Simulation summary

unsupported 5-cation-layer Hf0.5Zr0.5O2 (111) slab cleaved from the monoclinic P21/c phase, Hf and Zr in alternate planes, with 1 HCl taken up on each face per 49 Å² cell by r2SCAN+rVV10 (remark: not checked against measurements; sensitive to the arrangement of H) → mean bond length of O bound to 4 cations (at the face with the lower vacuum level) 2.20 Å, mean Bader charge of O bound to 4 cations (at the face with the lower vacuum level) -1.34 e, mean bond length of OH bound to 2 cations (at the face with the lower vacuum level) 2.13 Å, mean Bader charge of OH bound to 2 cations (at the face with the lower vacuum level) -0.69 e
gaseous TiCpF, name: (cyclopentadienyl)fluorotitanium by ωB97M-V//ωB97X-D3(BJ) → Ti 3d share of the orbital emptied by vertical ionization 64 %, Ti 4s share of the orbital emptied by vertical ionization 29 %, root-mean-square radius of the orbital emptied by vertical ionization 1.4 Å
isolated neutral Ag–Te atom pair, lowest electronic state found, positive if the Te end is positive by scalar-relativistic r2SCAN → dipole moment (2.4 Å apart) -3.34 D
CH3CHI adsorbed on Mo(110) precovered with 2.3 acac per nm², 1.75 nm² cell, acac: acetylacetonate by optB88-vdW//rev-vdW-DF2 (remark: the same calculation in rev-vdW-DF2 missed its lab check on clean surfaces; an adsorbed state may be short-lived) → formation energy (against CH4(g), HI(g) and H2(g)) 1.40 eV
aqueous C4H3O5³⁻, singlet; ligand, in any protonation state: L-malate by B3LYP-D4/C-PCM with no outer waters → zero-point energy 188.3 kJ/mol
C [Fd-3m], point defect As_i, charge +2, 1 unpaired electron, no free-carrier scattering, 1e20 defects/cm³ by PBEsol (partly with r2SCAN force constants) + T-matrix and Boltzmann transport (remark: the same calculation in r2SCAN missed its lab check on dopants that give free carriers; leaves out scattering by the defect's spin or reorientation; from a small supercell, whose images affect the defect strongly) → lattice thermal conductivity at 200 K 649 W/(m K), lattice thermal conductivity at 400 K 344 W/(m K), lattice thermal conductivity at 600 K 313 W/(m K)
monoclinic (P21/c) HfO2 with Ce on 6.25% of the cation sites, clamped to the polar phase's (111) plane at +1% biaxial strain, in its own lowest orientation, one quasi-random Hf30Ce2O64 cell by r2SCAN+rVV10 (remark: the monoclinic phase is strongly distorted) → density 9.672 g/cm³, effective polar phonon frequency 222 cm-1
a-SiOCN containing 11 at.% H (Si40O40N18C10H14 cell), reaction Si-N + NH3 → Si-NH2 + H-N of one molecule with one Si-N bond, lowest found in a search over such bonds by r2SCAN on r2SCAN+rVV10 geometries (remark: the same calculation in r2SCAN+rVV10 missed its lab check on reaction energies; the glass is a bond-switching model) → reaction energy (from the free gas and the empty glass, negative if favourable) -0.83 eV
single Bi adatom on a freestanding 1T-ZrSe2 monolayer by rev-vdW-DF2 (remark: a carrier spreads over the cell; its spin or shape changed in this method; such values missed their lab check) → transition level above valence band (+1/0) 0.29 eV, transition level below conduction band (+1/0) 0.16 eV, transition level relative to the vacuum level (+1/0) -5.47 eV
a-Al2SiO5, one H2 molecule, at one cell's bottleneck, in a ring of 5 Al, 1 Si and 6 O atoms, centred 1.75 Å from the nearest atom of the undisturbed glass, closest contact H to O 1.90 Å by r2SCAN+rVV10 (remark: not checked against measurements; a learned potential made the glass; counted from a lower form of the glass) → barrier to diffusion (highest point of the easiest path through the glass, relative to the lowest site) 1.29 eV
amorphous InGaZnO4, O atom (bonded to 2 In, 1 Ga and 1 Zn; 2.80 Å from the defect) at interstitial H (charge +1; as a hydroxyl; nearest metals Zn at 2.5 Å, Ga at 2.5 Å, In at 2.6 Å, Zn at 2.6 Å and In at 2.9 Å) by r²SCAN (remark: not checked against measurements; a learned potential made the glass; includes a lasting rearrangement of the glass; without the cell's charged background, about 0.2 eV higher per unit of positive charge; with the core hole its sign may differ) → initial-state O 1s binding-energy shift (relative to its element's mean in the defect-free film) 0.02 eV, initial-state O 1s binding-energy shift (relative to the same atom without the defect) 0.10 eV
the reaction RuO(tmm)* → RuO* + tmm* on Ru(10-15), tmm: trimethylenemethane by harmonic transition-state theory on r2SCAN+rVV10//rev-vdW-DF2 (remark: the same calculation in rev-vdW-DF2 missed its lab check on barriers) → log10 of the forward rate constant in s⁻¹ (200 °C) 5.5, log10 of the forward rate constant in s⁻¹ (300 °C) 6.9, log10 of the forward rate constant in s⁻¹ (400 °C) 7.8, log10 of the backward rate constant in s⁻¹ (300 °C, per site at unit coverages) 6.9
OH-terminated a-WO3 (4.1 OH/nm²) as a model for tungsten native oxide, reaction Ru(dmbd)(CO)3 → Ru(dmbd)(CO)2* + CO (Ru(dmbd)(CO)3 = tricarbonyl(2,3-dimethylbutadiene)ruthenium), 1.46 nm² cell by rev-vdW-DF2//r2SCAN+rVV10 (remark: r2SCAN+rVV10 missed its lab check on barriers; a lower path may exist; one patch of a glass that a learned potential made) → activation barrier (from the adsorbed state) 1.63 eV, transition-state energy (relative to the separated reactants) 0.93 eV
α-cristobalite SiO2(101) with a single-silanol surface concentration of 4.9 × 10¹⁴ cm⁻², reaction O-SiH3* + H → O-SiH2* + H2 (hydrogen abstraction by a radical; following O-H* + SiH3(NiPr2) → O-SiH3* + HNiPr2; the grafted Si is bonded to one O of the surface), 1.63 nm² cell by rev-vdW-DF2//r2SCAN+rVV10 (remark: not checked against measurements) → activation barrier (from the adsorbed state) 0.00 eV, transition-state energy (relative to the separated reactants) -0.09 eV, reverse barrier (from the adsorbed products) 0.72 eV, overall barrier (largest rise from any state to a later one, desorption included) 0.07 eV
GaEt3 adsorbed on bare TiN(111), ending in Ti, coverage 1.08 per nm², intact by vdW-DF2 (remark: the same calculation in r2SCAN+rVV10 missed its lab check; at best metastable, as a reacted form is lower in r2SCAN+rVV10) → adsorption energy (negative if bound) -1.60 eV
fcc Cu symmetric tilt Σ5 (310)/[001] GB with Hf solute, substituting for Cu 2.7 Å from the boundary plane, one solute atom per 0.81 nm² by r²SCAN (remark: this method missed its lab check) → segregation energy from a substitutional site in bulk Cu (negative if bound) -0.24 eV
the gas-phase dissociation GaMe(O2CH)⁺ → Ga(O2CH) + CH3⁺ by ωB97M-V//ωB97X-D3(BJ) (remark: not checked against measurements) → dissociation energy at 0 K 4.08 eV
amorphous In-Zn mixed oxide with a molar In-to-Zn ratio of 5:1, In atom (bonded to 6 O; 4.00 Å from the defect) at interstitial H (charge -1; as a hydroxyl; nearest metals In at 2.4 Å, In at 2.7 Å, In at 2.7 Å, In at 2.7 Å and In at 2.8 Å) by r²SCAN (remark: such values missed their lab check, which had only other elements; a learned potential made the glass; it may ionize in a larger cell; metals trap two of the electrons, and in HSE06 such forms are almost never as stable as charge +1) → quadrupole coupling C_Q of ¹¹⁵In -196 MHz, field-gradient asymmetry η 0.78
the gas-phase dissociative electron attachment e⁻ + AlH(OtBu) → AlH + OtBu⁻ by CCSD(T)//ωB97X-D3(BJ) (remark: not checked against measurements) → thermochemical threshold energy at 0 K 1.65 eV
gas-phase dissociative ionization e⁻ + iPr-fmd → (CH3)2CHNCHNC(CH3)2 + H⁺ + 2 e⁻, parent molecule: the neutral radical of the N,N'-diisopropylformamidinato ligand by PBE0-D3(BJ)//ωB97X-D3(BJ) (remark: not checked against measurements) → thermochemical threshold energy at 0 K 15.12 eV
multilayer MoS2 with 6 layers ordered AbA, BcB, CaC, AbA, BcB, CaC from the bottom up, sites lettered from the bottom, anions in capitals by r2SCAN+rVV10 (remark: not checked against measurements) → mean electrostatic potential at layer 5's atoms minus layer 4's (from the bottom) -56.5 mV, electron transfer upward from layer 4 to layer 5 1.76 ×10¹² cm⁻², mean electrostatic potential at layer 6's atoms minus layer 5's (from the bottom) -62.3 mV, electron transfer upward from layer 5 to layer 6 1.77 ×10¹² cm⁻²
the gas-phase reaction MgPhCl → MgCl + Ph by a collision-limit estimate on r2SCAN-D4//PBE0-D3(BJ) (remark: not checked against measurements) → log10 of an upper bound on the high-pressure rate constant in s⁻¹ (200 °C) -11.8, log10 of an upper bound on the high-pressure rate constant in s⁻¹ (300 °C) -6.6, log10 of an upper bound on the high-pressure rate constant in s⁻¹ (400 °C) -2.9
H2O on fluorinated r-TiO2(110) with terminal and bridging F densities of 5.2 and 5.2 nm⁻², coverage 0.87 per nm², intact by r2SCAN+rVV10 (remark: the surface is metastable, as it has a lower form) → shortest bond from adsorbate O to surface Ti 2.19 Å, shortest hydrogen bond (O-H···F, from the adsorbate's H to the acceptor) 1.83 Å, largest change in O-H bond length on adsorption 0.015 Å
decomposition of surface-bound CH3C(CH2)NH2 to surface-bound CH3C(CH)NH2 and hydrogen adatom on Co(0001) by RPBE//rev-vdW-DF2 (remark: not checked against measurements) → reaction energy (each species adsorbed separately) -0.13 eV